Computed values

r²SCAN predicts that a neutral interstitial hydrogen atom in monoclinic Hf3Zr4N7 (space group C2/m) (42-atom cell) has a DOS near EF (about ±0.4 eV) of 0.303 states/eV per atom.
HSE06 gives substitutional silicon on the carbon site (site 3 of 4) in tetragonal HfTa5C6 (space group P4/mmm) (1 in 24) a DOS near EF (about ±0.4 eV) of 0.245 states/eV per atom.
optB86b-vdW gives Sn substituting for Ga in Pt2NiGa (space group P4/mmm) (1 in 8) a DOS near EF (about ±0.4 eV) of 0.765 states/eV per atom, a near-EF spin polarization of -16.25 % and a largest on-site spin moment of 0.410 μB.
BEEF-vdW gives CoRh3Ni4Cu6 (space group Pm) a DOS near EF (about ±0.4 eV) of 0.983 states/eV per atom, a near-EF spin polarization of -41.21 % and a largest on-site spin moment of 1.604 μB.
GGA-PBEsol gives tetragonal YScCu (space group P4/nmm) a DOS near EF (about ±0.4 eV) of 1.130 states/eV per atom.
r²SCAN gives a neutral Ti-on-Sn antisite in TiPt6Sn (space group P4/mmm) (32-atom cell) a DOS near EF (about ±0.4 eV) of 0.445 states/eV per atom.
r²SCAN+D3(BJ) gives ZrTiTe4 (space group C2/m) a DOS near EF (about ±0.4 eV) of 0.377 states/eV per atom.
LDA predicts that Au2Ag (space group Pnma) has a DOS near EF (about ±0.4 eV) of 0.279 states/eV per atom.
HISS gives substitutional phosphorus on the selenium site (site 1 of 4) in trigonal TaMoS2Se2 (space group P3m1) (1 in 12) a DOS near EF (about ±0.4 eV) of 0.358 states/eV per atom.
r²SCAN+SOC predicts that rhombohedral Sr5Ga9 (space group R-3m) has a DOS near EF (about ±0.4 eV) of 0.360 states/eV per atom.
HISS predicts that Sr6NbO8 (space group Fm-3m) has a DOS near EF (about ±0.4 eV) of 0.414 states/eV per atom.
WC predicts that LiMgSc8Ag2Zn4 (space group P2/m) has a DOS near EF (about ±0.4 eV) of 0.991 states/eV per atom.